Compound; Space group; System; Method; Remark; Result
AB-type thermal ALD of MoSi₂ on silicon-terminated hexagonal MoSi₂(10-11) (A = MoF₆, B = SiH₃N(CH₃)₂); -; doses: 10 Pa for 2 s then 100 Pa for 10 s, with 5 s purges; a mean-field microkinetic model on optB88-vdW//rev-vdW-DF2 (worse than guessing on published processes); "this model missed its lab check; saturation is unsure, as dense layers rebuild the surface; no growth of MoSi2, with solid C favoured; that may be false, as this functional puts deposition too far uphill"; "net Mo growth per cycle (100 °C) 0.00 atoms/nm²; net Si growth per cycle (100 °C) 0.00 atoms/nm²"
a Si vacancy near the interface of SiO2 on 4H-SiC(11-20); -; 6.8 Å into the 4H-SiC from interface 1, at a site bonded to 4 C; HSE06 hybrid DFT; "one site in one model; this method missed its lab check"; isotropic C-13 hyperfine coupling of the atom with the most spin (charge state -2) 66.4 MHz
(2×1)-reconstructed Si(100) surface with each dimer atom capped by one Cl; -; "O atom (in C4H12O4Ti; bonded to C and Ti; O-C 1.40 Å, O-Ti 1.81 Å; one of 2 alike) of reacted Ti(OMe)4 (turned into C4H12ClO4Ti (with Cl from the slab, on Si)), coverage 0.85 × 10¹⁴ cm⁻²"; PBEsol ΔSCF on r2SCAN+rVV10 geometries; "not checked against measurements; other products may be lower"; core-level O 1s binding-energy shift (relative to O bonded to C and Ti in gaseous Ti(OMe)4) -0.44 eV
bare W(110); -; "surface W atom (bonded to 10 W, and to N of the adsorbate; 0.1 Å above the adsorbate-free surface's top heavy atom; one of 4 alike) beside the adsorbed product of the step Ti(NMe2)3* → Ti(NMe2)2* + NMe2* (earlier: Ti(NMe2)4 dissociates at its bond to NMe2), coverage 0.88 per nm²"; r2SCAN+rVV10; the product may have lower forms; "shortest bond length W-W 2.69 Å; longest bond length W-W 3.18 Å; bond length W-N (to the adsorbate) 2.22 Å"
amorphous InGaZnO₄ bearing 6.9 OH groups per square nanometer; -; "N atom (in C8H20N2OTa; bonded to C and Ta) of the adsorbed product of the step O-Ta(NtBu)(NEt2)2* + H2O → O-Ta(NtBu)(NEt2)(OH)* + HNEt2 (earlier: Ta(NtBu)(NEt2)3 binds at O-H and loses NEt2 as HNEt2), coverage 0.86 × 10¹⁴ cm⁻²"; r2SCAN ΔSCF on r2SCAN+rVV10 geometries; "not checked against measurements; one small patch, and a learned potential made the glass; the surface is metastable, as it has a lower form; the product may have lower forms"; "core-level N 1s binding-energy shift (relative to N bonded to C and Ta in gaseous Ta(NtBu)(NEt2)3) -0.73 eV; initial-state part of the N 1s shift (relative to N bonded to C and Ta in gaseous Ta(NtBu)(NEt2)3) 0.04 eV; final-state (screening) part of the N 1s shift (relative to N bonded to C and Ta in gaseous Ta(NtBu)(NEt2)3) -0.77 eV"
theta-Al₂O₃; C2/m; hydrogen–silicon defect pair (Hᵢ–Si_{Al}), C1-symmetric defect with net charge 0; r2SCAN meta-GGA; -; "bond length Si-H (at the defect) 1.500 Å; net spin moment 0 μB"
the aqueous cleavage of the Si-C bond of Si(CH3)(OH)2-CH3 (a cluster model of a low-k organosilicate) by HF2⁻; -; 3 further explicit waters, etchant at 1 mol/L, associative path; ωB97M-V/C-PCM//B3LYP-D4; this method missed its lab check; "Gibbs energy of the reactant complex relative to the separated reactants (25 °C) 15.5 kJ/mol; Gibbs energy of the first transition state relative to the separated reactants (Si-F forms, 25 °C) 68.4 kJ/mol; Gibbs energy of the intermediate relative to the separated reactants (adduct, 25 °C) 60.7 kJ/mol; Gibbs energy of the second transition state relative to the separated reactants (Si-C breaks and H transfer, 25 °C) 155.3 kJ/mol; Gibbs energy of the product complex relative to the separated reactants (25 °C) -90.7 kJ/mol"
3C-SiC; -; vacancy–phosphorus defect pair (V_{Si}–P_{Si}), 3C polytype, charge -1, Cs symmetry, local vibrational mode: the 3rd highest of 3, mostly of atoms other than the defect's P, in a phonon gap; r2SCAN meta-GGA; its lab check passed, but had no case like this; isotope shift of the harmonic wavenumber (¹³C in place of ¹²C at a C 1.85 Å from the defect's P) -17.6 cm-1
tetragonal SrTiO₃; -; cadmium dopant on a titanium site (Cd_{Ti}), charge -1, spin 1/2, about C1 symmetry, nucleus: O with 2 Ti at 1.89 to 2.06 Å and 2 Sr at 2.72 to 2.74 Å, 2.69 Å from the atom with the most spin; HSE06 hybrid DFT; "this charge is never the stable one; some of the distortion may be the host's own"; "isotropic ¹⁷O hyperfine coupling a -8.64 MHz; axial ¹⁷O hyperfine coupling b (A∥ = a + 2b) -8.11 MHz; net spin on the atom (in its Voronoi cell) 0.048 electrons; net s spin on the atom (in its PAW sphere) 0.001 electrons; net p spin on the atom (in its PAW sphere) 0.043 electrons"
amorphous Ga-Zn oxide (Ga:Zn = 2:1); -; "O atom (bonded to 1 Ga and 3 Zn; 3.76 Å from the defect) at interstitial H (charge -1; as H on metal; nearest metals Ga at 1.5 Å, Ga at 3.3 Å, Zn at 3.3 Å, Ga at 3.3 Å and Ga at 3.4 Å)"; r2SCAN meta-GGA; "such values missed their lab check; a learned potential made the glass; usually not the lowest form at this charge; includes a lasting rearrangement of the glass"; "quadrupole coupling C_Q of ¹⁷O -2.02 MHz; field-gradient asymmetry η 0.58"
non-crystalline Ga-Zn oxide of metal composition Ga:Zn = 1:1; -; Zn atom (bonded to 5 O at 1.86 to 2.26 Å), quenched structure 8, no defects; r2SCAN with semicore states; "such values missed their lab check; a learned potential made the glass; the sign means little, as η is near 1"; quadrupole coupling C_Q of ⁶⁷Zn 25.1 MHz
RuCl₃ on Si-precovered (14.4 Si/nm²) Ru/Si-terminated CsCl-type RuSi(110); -; A = 0.97 nm²; optB88-vdW//rev-vdW-DF2; "the same calculation in rev-vdW-DF2 missed its lab check on clean surfaces; the surface itself rearranges; the layer rearranges into a higher form than its reference, and a lower one may exist; an adsorbed state may be short-lived"; "adsorption energy (negative if bound) -5.49 eV; change in adsorption energy from the clean surface (positive if weaker) -1.21 eV"